- dissociative ionization of gaseous Ti(O)H₂ into TiH₂ + O⁺ + 2 e⁻ by electron impact: CCSD(T)//ωB97X-D3(BJ) (remark: not checked against measurements; some of this molecule's thresholds have a large triples correction) thermochemical onset at 0 K 20.80 eV
- negative-ion formation pathway Mg(OH) + e⁻ → OH⁻ + Mg in the gas phase: PBE0-D3(BJ)//ωB97X-D3(BJ) (remark: not checked against measurements) thermochemical onset at 0 K 1.43 eV
- process e⁻ + W(C₆H₆)(CO)₃ → W(CO)₃⁻ + C₆H₆ (DEA, gas phase): r2SCAN-D4//ωB97X-D3(BJ) (remark: not checked against measurements) thermochemical onset at 0 K 1.33 eV
- dissociative attachment process e + CH₂FI → F⁻ + CH₂I in the gas phase: B2GP-PLYP-D3(BJ)//ωB97X-D3(BJ) (remark: not checked against measurements) thermochemical onset at 0 K 1.17 eV
- the gas-phase ion-pair formation e⁻ + TiEt → Ti⁺ + C2H5⁻ + e⁻: CCSD(T)//ωB97X-D3(BJ) (remark: not checked against measurements) thermochemical onset at 0 K 9.07 eV
- dissociative electron capture by gaseous SiOI to give SiI⁻ and atomic oxygen: CCSD(T)//ωB97X-D3(BJ) (remark: not checked against measurements) thermochemical onset at 0 K 4.09 eV
- gas-phase dissociative electron attachment e⁻ + Mg(NMe2)(OH) → Mg(OH) + NMe2⁻: CCSD(T)//ωB97X-D3(BJ) (remark: not checked against measurements) thermochemical onset at 0 K 2.43 eV
- gas-phase dissociative electron attachment e⁻ + SbH2(iPr) → SbH2 + iPr⁻: ωB97M-V//ωB97X-D3(BJ) (remark: not checked against measurements) thermochemical onset at 0 K 2.39 eV
- the gas-phase dissociative ionization e⁻ + CF3CF=CH2 → CF3CCH2⁺ + F + 2 e⁻, parent molecule: 2,3,3,3-tetrafluoropropene: PBE0-D3(BJ)//ωB97X-D3(BJ) thermochemical onset at 0 K 14.47 eV
- gas-phase ion-pair formation e⁻ + InH(NEtMe) → In(NEtMe)⁺ + H⁻ + e⁻: PBE0-D3(BJ)//ωB97X-D3(BJ) (remark: not checked against measurements) thermochemical onset at 0 K 7.16 eV
- e + BFI₂ → I + BFI+ + 2e (dissociative ionization, gas phase): B2GP-PLYP-D3(BJ)//ωB97X-D3(BJ) (remark: not checked against measurements) thermochemical onset at 0 K 10.72 eV
- formation of a rearranged CCl₃CH₂⁺ ion via e⁻ + CH₃CCl₃ → CCl₃CH₂⁺ + H + 2e⁻ in the gas phase, parent molecule: 1,1,1-trichloroethane: r2SCAN-D4//ωB97X-D3(BJ) thermochemical onset at 0 K 11.77 eV
- fragmentation of gaseous SiCl(OH)₃ into SiCl(OH)₂ and OH⁻ upon electron capture: B2GP-PLYP-D3(BJ)//ωB97X-D3(BJ) (remark: not checked against measurements) thermochemical onset at 0 K 3.97 eV
- fragmentation of gaseous Sn(SiH₃)₄ into Sn(SiH₃)₃ and SiH₃⁻ upon electron capture: PBE0-D3(BJ)//ωB97X-D3(BJ) (remark: not checked against measurements) thermochemical onset at 0 K 1.37 eV
- gas-phase dissociative electron attachment e⁻ + SiF3(OEt) → SiF2(OEt) + F⁻: ωB97M-V//ωB97X-D3(BJ) (remark: not checked against measurements) thermochemical onset at 0 K 3.72 eV
- gas-phase dissociative ionization e⁻ + HfCp(NH2)2 → Hf(NH2)2⁺ + Cp + 2 e⁻: r2SCAN-D4//ωB97X-D3(BJ) (remark: not checked against measurements) thermochemical onset at 0 K 10.47 eV
- dissociative attachment process e + SnF₃Cl → Cl⁻ + SnF₃ in the gas phase: B2GP-PLYP-D3(BJ)//ωB97X-D3(BJ) (remark: not checked against measurements) thermochemical onset at 0 K 0.00 eV
- gas-phase ion-pair formation e⁻ + hmds → (CH3)2SiNSi(CH3)3⁺ + CH3⁻ + e⁻, parent molecule: bis(trimethylsilyl)aminyl radical: B2GP-PLYP-D3(BJ)//ωB97X-D3(BJ) (remark: not checked against measurements) thermochemical onset at 0 K 9.33 eV
- the gas-phase ion-pair formation e⁻ + 1-C4F8 → CF3CFCFCF2⁺ + F⁻ + e⁻, parent molecule: octafluoro-1-butene: r2SCAN-D4//ωB97X-D3(BJ) (remark: not checked against measurements) thermochemical onset at 0 K 9.39 eV
- gas-phase dissociative ionization e⁻ + Cr(acac) → Cr + acac⁺ (rearranged) + 2 e⁻, acac: acetylacetonato: PBE0-D3(BJ)//ωB97X-D3(BJ) (remark: not checked against measurements) thermochemical onset at 0 K 11.68 eV
- gas-phase dissociative ionization e⁻ + MoO2(OMe) → MoO(OMe) + O⁺ + 2 e⁻: PBE0-D3(BJ)//ωB97X-D3(BJ) (remark: not checked against measurements) thermochemical onset at 0 K 19.94 eV
- gas-phase dissociative ionization e⁻ + CF2=CFCH=CH2 → CH2CHCFCF + F⁺ + 2 e⁻, parent molecule: 1,1,2-trifluoro-1,3-butadiene: r2SCAN-D4//ωB97X-D3(BJ) thermochemical onset at 0 K 22.89 eV
- dissociative attachment process e + NFCl → Cl⁻ + NF in the gas phase: B2GP-PLYP-D3(BJ)//ωB97X-D3(BJ) (remark: not checked against measurements) thermochemical onset at 0 K -1.65 eV
- gas-phase dissociative electron attachment e⁻ + Fe(CO)4(NCMe) → Fe(CO)3(NCMe)⁻ + CO, NCMe: acetonitrile: ωB97M-V//ωB97X-D3(BJ) (remark: not checked against measurements; the double hybrid and the other functionals disagree) thermochemical onset at 0 K 0.42 eV
- the gas-phase ion-pair formation e⁻ + Cd(OH) → Cd⁺ + OH⁻ + e⁻: B2GP-PLYP-D3(BJ)//ωB97X-D3(BJ) (remark: not checked against measurements) thermochemical onset at 0 K 8.43 eV
- gas-phase dissociative ionization e⁻ + SiMe(NEt2) → SiMe + NEt2⁺ (rearranged) + 2 e⁻: r2SCAN-D4//ωB97X-D3(BJ) (remark: not checked against measurements) thermochemical onset at 0 K 8.98 eV
- gas-phase ion-pair formation e⁻ + In(OiPr)2 → In(OiPr)⁻ + OiPr⁺ (rearranged) + e⁻: r2SCAN-D4//ωB97X-D3(BJ) (remark: not checked against measurements) thermochemical onset at 0 K 6.69 eV
- Zn–S bond cleavage on electron attachment to gas-phase ZnS giving S⁻ and neutral Zn: r2SCAN-D4//ωB97X-D3(BJ) (remark: not checked against measurements) thermochemical onset at 0 K -0.59 eV
- gas-phase dissociative ionization e⁻ + HNsBu2 → CH3CH2CH(CH3)NHC(CH3)CH2CH3⁺ + H + 2 e⁻, parent molecule: di-sec-butylamine: r2SCAN-D4//ωB97X-D3(BJ) thermochemical onset at 0 K 8.30 eV
- process e⁻ + WF₅(OH) → WF₅⁻ + OH (DEA, gas phase): r2SCAN-D4//ωB97X-D3(BJ) (remark: not checked against measurements) thermochemical onset at 0 K 2.27 eV
- gas-phase dissociative ionization e⁻ + Ir(acac)(chd) → Ir(chd) + acac⁺ (rearranged) + 2 e⁻, acac: acetylacetonato, chd: 1,3-cyclohexadiene: PBE0-D3(BJ)//ωB97X-D3(BJ) (remark: not checked against measurements) thermochemical onset at 0 K 13.52 eV
- e + SiHFBr → H + SiFBr+ + 2e (dissociative ionization, gas phase): PBE0-D3(BJ)//ωB97X-D3(BJ) (remark: not checked against measurements) thermochemical onset at 0 K 11.68 eV